| formula | symmetry | case | functional | electron work function [eV] |
|---|---|---|---|---|
| La3BC2N | Cmcm, orthorhombic | (100)-oriented surface | DFT-PBEsol | 2.27 |